3C-SiC (space group F-43m), Au on Si's site, neutral, 3 unpaired electrons | r2SCAN + T-matrix (remark: not checked against measurements; leaves out scattering by the defect's spin or reorientation) | phonon-scattering resonance frequency f_res: 2.9 THz